1. aluminum diffusing through bulk rhodium: DFT (PBEsol) (remark: the same calculation in r2SCAN missed its lab check) migration energy of the Al–vacancy pair on Rh sites 1.81 eV